Compound & Space group & Functional & Bulk modulus [GPa] \\
\hline
Co2P5O16 & P2/c, No. 13 & r2SCAN+U & 51 \\
Ba4Nb2O9 & P6_3/m, No. 176 & DFT-r2SCAN & 81 \\
Zr6PtSb2 & P-62m, No. 189 & DFT-r2SCAN & 125 \\
Sr3ZnSb2O9 & P-3m1 & DFT-r2SCAN & 151 \\
InIrO4 & P2_1/c, No. 14 & DFT-r2SCAN & 205 \\
CaPb3Te4 & Cmmm & r2SCAN+rVV10 & 44 \\
NaY(PO4)F & C2/m & DFT-r2SCAN & 114 \\
VTc2Ge & Fm-3m, No. 225 & DFT-r2SCAN & 265 \\